Ti substituting for Cu at the (211) twin boundary in θ-CuAl2, 2.71 solute atoms per nm² by DFT-r2SCAN (remark: may include another fault beside the boundary; a lower, rearranged form isn't counted; the solute changed the boundary's structure) → shortest Ti-Al distance 2.45 Å, shortest Ti-Cu distance 2.47 Å, expansion normal to the boundary, relative to the clean one 0.03 Å